First-principles data

Formula & Symmetry & System & Method & Result \\
\hline
V4GaS8 & F-43m & (001) surface, 4.8 Å film & SevenNet-l3i5 (machine-learned potential) & surface energy 0.27 J/m² \\
orthorhombic PtSi & Pnma & (001) surface, 5.9 Å film & GGA-PBEsol & density of states within about 0.2 eV of the Fermi level 0.543 states/eV per atom \\